Computed values

We ran PBEsol on MnGe [P213] (+2% biaxial strain in the (111) plane, other dimensions held) and found that its average nearest-neighbor distance ⟨d_NN⟩ is 2.410 Å, its minimum first-shell coordination distance d_min of Ge is 2.387 Å and its first-shell Ge bond distance (max.) is 2.959 Å.

We ran r2SCAN on Ru5Si3 [Cmmm] (on the lattice of Co5Si3) and found that its average nearest-neighbor distance ⟨d_NN⟩ is 2.344 Å and its Ru-site bond distance averaged over the first neighbor shell is 2.468 Å.

We ran r2SCAN on ZrPt4Au4 [I4/mmm] (+0.75% shear strain between [100] and [001]) and found that its average nearest-neighbor distance ⟨d_NN⟩ is 2.827 Å, its minimum first-shell coordination distance d_min of Au is 2.838 Å and its first-shell Au bond distance (max.) is 2.897 Å.

We ran r2SCAN on V6WFe [Amm2] (+1% biaxial strain in the (001) plane, other dimensions held) and found that its average nearest-neighbor distance ⟨d_NN⟩ is 2.547 Å, its minimum first-shell coordination distance d_min of V is 2.535 Å and its first-shell V bond distance (max.) is 3.058 Å.

When Sr3HfTiMnO9 [P3m1] (on the lattice of Ba3HfTiMnO9) is calculated with r2SCAN, the average nearest-neighbor distance ⟨d_NN⟩ is 2.125 Å and the average distance from the Sr site to its 12 nearest neighbors is 2.840 Å.

We ran HSE06+D3 on C4H8N2O2Se [P-1] (+3% uniaxial strain along [010], other dimensions held) and found that its average nearest-neighbor distance ⟨d_NN⟩ is 1.168 Å, its minimum first-shell coordination distance d_min of Se is 1.891 Å and its first-shell Se bond distance (max.) is 1.932 Å.

When Ga2B4N5As [P3m1] (on the lattice of Ga2B4N5P) is calculated with r²SCAN+rVV10, the average nearest-neighbor distance ⟨d_NN⟩ is 1.730 Å and the average distance from the As site to its 3 nearest neighbors is 2.083 Å.

When Fe2CoCuB4 [Imm2] (-2.4% uniaxial strain along [100], other dimensions held) is calculated with PBEsol, the average nearest-neighbor distance ⟨d_NN⟩ is 1.931 Å, the minimum first-shell coordination distance d_min of Fe is 1.994 Å and the first-shell Fe bond distance (max.) is 2.135 Å.

When LuF3 [P63/mmc] (on the lattice of NpF3) is calculated with PBEsol, the average nearest-neighbor distance ⟨d_NN⟩ is 2.314 Å and the average distance from the Lu site to its 11 nearest neighbors is 2.527 Å.

When GeSiO4 [P-421m] (+1.6% biaxial strain in the (100) plane, other dimensions held) is calculated with PBEsol, the average nearest-neighbor distance ⟨d_NN⟩ is 1.813 Å, the minimum first-shell coordination distance d_min of O is 1.796 Å and the first-shell O bond distance (max.) is 1.912 Å.

When Na2AgTl3S6 [C2/m] (+2.25% biaxial strain in the (001) plane, other dimensions held) is calculated with HSE06, the average nearest-neighbor distance ⟨d_NN⟩ is 2.703 Å, the minimum first-shell coordination distance d_min of Na is 2.871 Å and the first-shell Na bond distance (max.) is 3.015 Å.

When Nb7Ge [I4/mmm] (+3% uniaxial strain along [110], other dimensions held) is calculated with r2SCAN, the average nearest-neighbor distance ⟨d_NN⟩ is 2.865 Å, the minimum first-shell coordination distance d_min of Ge is 2.882 Å and the first-shell Ge bond distance (max.) is 2.882 Å.

We ran r2SCAN on Nb5Ni2 [I4/mmm] (on the lattice of Nb5Pd2) and found that its average nearest-neighbor distance ⟨d_NN⟩ is 2.765 Å and its average distance from the Ni site to its 14 nearest neighbors is 2.897 Å.

When Cd5HgS3TeSe2 [Cm] (-2.4% biaxial strain in the (001) plane, other dimensions held) is calculated with HSE06, the average nearest-neighbor distance ⟨d_NN⟩ is 2.559 Å, the minimum first-shell coordination distance d_min of Hg is 2.541 Å and the first-shell Hg bond distance (max.) is 2.619 Å.

We ran r2SCAN on HfTa3SiC2 [Cmcm] (on the lattice of HfZr3SiC2) and found that its average nearest-neighbor distance ⟨d_NN⟩ is 2.356 Å and its Ta-site bond distance averaged over the first neighbor shell is 2.308 Å.

We ran r²SCAN+D3(BJ) on TiTaS2Te2 [P3m1] (on the lattice of ZrTaS2Te2) and found that its average nearest-neighbor distance ⟨d_NN⟩ is 2.579 Å and its average distance from the Ti site to its 3 nearest neighbors is 2.427 Å.

We ran r2SCAN on Cd2Ge2Sb3P [C2] (on the lattice of Zn2Ge2Sb3P) and found that its average nearest-neighbor distance ⟨d_NN⟩ is 2.442 Å and its average distance from the Cd site to its 4 nearest neighbors is 2.651 Å.

When CaTeO3 [P21/c] (on the lattice of SrTeO3) is calculated with r2SCAN, the average nearest-neighbor distance ⟨d_NN⟩ is 1.984 Å and the average distance from the Ca site to its 7 nearest neighbors is 2.579 Å.

We ran r2SCAN on Sn4SSe2Te [I-4m2] (on the lattice of Pb4SSe2Te) and found that its average nearest-neighbor distance ⟨d_NN⟩ is 3.028 Å and its average distance from the Sn site to its 6 nearest neighbors is 3.117 Å.

We ran PBEsol on MnPt9Au2 [P4/mmm] (+1.5% biaxial strain in the (100) plane, other dimensions held) and found that its average nearest-neighbor distance ⟨d_NN⟩ is 2.764 Å, its minimum first-shell coordination distance d_min of Mn is 2.735 Å and its first-shell Mn bond distance (max.) is 2.791 Å.

We ran HSE06+D3 on HfClI3 [P63mc] (on the lattice of TiClI3) and found that its average nearest-neighbor distance ⟨d_NN⟩ is 2.505 Å and its Hf-site bond distance averaged over the first neighbor shell is 2.287 Å.

When MnPd5As [P4/mmm] (spins 120° spiral) is calculated with PBEsol, the average nearest-neighbor distance ⟨d_NN⟩ is 2.554 Å.

We ran r2SCAN on SrLa2Ag3Au3 [P-62m] (on the lattice of SrLa2Cu3Ag3) and found that its average nearest-neighbor distance ⟨d_NN⟩ is 2.822 Å and its average distance from the Au site to its 3 nearest neighbors is 2.619 Å.

We ran r2SCAN on SrTa4O11 [P6322] (+2% uniaxial strain along [1-100], other dimensions held) and found that its average nearest-neighbor distance ⟨d_NN⟩ is 2.013 Å, its minimum first-shell coordination distance d_min of Sr is 2.541 Å and its first-shell Sr bond distance (max.) is 2.686 Å.

We ran r2SCAN on WPbO4 [P213] (on the lattice of WSnO4) and found that its average nearest-neighbor distance ⟨d_NN⟩ is 1.880 Å and its average distance from the Pb site to its 3 nearest neighbors is 2.348 Å.

We ran PBEsol on Fe6In2N [P4/mmm] and found that its average nearest-neighbor distance ⟨d_NN⟩ is 2.232 Å, its lattice parameter along the a axis is 3.794 Å, its unit-cell edge length c is 7.443 Å and its average distance from the In site to its 12 nearest neighbors is 2.666 Å.

When Sr2Ga2Se5 [Ima2] (on the lattice of Sr2In2Se5) is calculated with r2SCAN, the average nearest-neighbor distance ⟨d_NN⟩ is 2.595 Å and the Ga-site bond distance averaged over the first neighbor shell is 2.645 Å.

When D019 Fe3Ga (spins up-up-down) is calculated with PBEsol, the average nearest-neighbor distance ⟨d_NN⟩ is 2.469 Å.

When La4Sn3 [R-3] (on the lattice of La4Zn3) is calculated with r2SCAN, the average nearest-neighbor distance ⟨d_NN⟩ is 3.180 Å and the average distance from the Sn site to its 14 nearest neighbors is 3.552 Å.

We ran r2SCAN on In4Al3P5Bi2 [R3m] (on the lattice of In4Ga3P5Bi2) and found that its average nearest-neighbor distance ⟨d_NN⟩ is 2.680 Å and its Al-site bond distance averaged over the first neighbor shell is 2.588 Å.

When Ni3Co4Al [P4/mmm] (on the lattice of Ti3Co4Al) is calculated with r2SCAN, the average nearest-neighbor distance ⟨d_NN⟩ is 2.541 Å and the average distance from the Ni site to its 8 nearest neighbors is 2.546 Å.

When KAuCl4 [P21/c] (+2.4% uniaxial strain along [010], other dimensions held) is calculated with r2SCAN, the average nearest-neighbor distance ⟨d_NN⟩ is 2.450 Å, the minimum first-shell coordination distance d_min of K is 3.189 Å and the first-shell K bond distance (max.) is 3.562 Å.